Computed values

MACE-MPA-0 (machine-learned potential) predicts that Sr2ScRuO6 [Fm-3m, cubic] (remark: not the ground state; without LO-TO splitting) has a highest phonon wavenumber at q = 0 (without LO–TO splitting) of 779 cm^-1.

HISS predicts that Fr2CdH4 [I4/mmm] (+5.4% shear strain between [001] and [110]) (remark: without LO-TO splitting) has a highest phonon wavenumber at q = 0 (without LO–TO splitting) of 1116 cm^-1.

PBEsol predicts that anti-ThCr2Si2-type La2BiO2 (under +3.38% shear between [001] and [100]) (remark: without LO-TO splitting) has a highest phonon wavenumber at q = 0 (without LO–TO splitting) of 435 cm^-1.

GFN1-xTB (tight binding) predicts that W3S8O [Cmmm, orthorhombic] (under an applied pressure of 8 GPa) (remark: without LO-TO splitting) has a highest phonon wavenumber at q = 0 (without LO–TO splitting) of 713 cm^-1.

PBEsol gives CuAuSn [I4/mmm, tetragonal] (under biaxial strain of +0.5% in the (001) plane) (remark: without LO-TO splitting) a highest phonon wavenumber at q = 0 (without LO–TO splitting) of 182 cm^-1.

HISS predicts that NaAgAl2S4 [I-4] (+1% biaxial strain in the (001) plane) (remark: without LO-TO splitting) has a highest phonon wavenumber at q = 0 (without LO–TO splitting) of 457 cm^-1.

r2SCAN gives Zr3VCN [Imm2, orthorhombic] (remark: without LO-TO splitting) a highest phonon wavenumber at q = 0 (without LO–TO splitting) of 676 cm^-1.

r2SCAN predicts that MgScZnGa [Pmmm, orthorhombic] (remark: without LO-TO splitting) has a highest phonon wavenumber at q = 0 (without LO–TO splitting) of 279 cm^-1.